DFT results

compound & system & method & remark & infrared intensity (per cell, field normal to the surface) [km/mol] \\
\hline
OH-terminated α-cristobalite SiO$_{2}$(101) with 4.9 single Si-OH groups per nm² & band of the Si-H stretch of SiH2 bonded to N and O (2 modes per cell) at the reacting site after the step O-SiMe3* + SiH2(NEt2)2 → O-SiH2(NEt2)* + SiMe3(NEt2) (earlier: SiMe3(NMe2) binds at O-H and loses NMe2 as HNMe2), simulation cell of 1.6 nm² & r2SCAN+rVV10 & not checked against measurements; the product may have lower forms & 21 \\